Simulation summary

| Formula | Space group | Case | Method | Shear modulus of elasticity [GPa] | Tensile modulus [GPa] |
|---|---|---|---|---|---|
| TaBe2 | Fd-3m | - | r2SCAN meta-GGA | 133.8 | 319 |
| monoclinic TaTiKO$_5$ | #12 | - | r2SCAN meta-GGA | 43 | 109 |
| monoclinic Ca$_3$Tl$_4$O$_9$ | #12 | - | r2SCAN meta-GGA | 43.5 | 117 |
| orthorhombic In$_2$PdSr | #63 | - | r2SCAN meta-GGA | 26 | 67 |
| tetragonal BiY$_2$O$_2$ | #139 | - | r2SCAN meta-GGA | 36 | 93 |
| Ta4CAs2N | P-3m1 | - | r2SCAN meta-GGA | 100 | 261 |
| monoclinic MnB$_4$ | #14 | - | DFT (PBE) | 240.8 | 559 |
| hexagonal Y$_3$Si$_5$ | - | - | DFT (PBE) | 65 | 153 |
| tetragonal CuZr$_2$Sb$_3$ | #115 | - | r2SCAN meta-GGA | 48 | 123 |
| monoclinic TiCsF$_5$ | #12 | - | r2SCAN meta-GGA | 14 | 34 |
| RbMn2AlO6 | C2/m | - | r2SCAN+rVV10 | 41 | 105 |
| cubic NiLi$_2$Si | #216 | - | r2SCAN meta-GGA | 58 | 143 |
| triclinic PbC$_6$ClF | #1 | - | r2SCAN+rVV10 | 49 | 123 |
| B2 MgLa | #221 | treated as non-magnetic | r2SCAN meta-GGA | 21 | 53 |
| tetragonal Ni$_2$MgF$_6$ | #136 | - | r2SCAN meta-GGA | 47 | 123 |
| monoclinic Cd$_2$VO$_7$P | #8 | - | r2SCAN+U | 35 | 94 |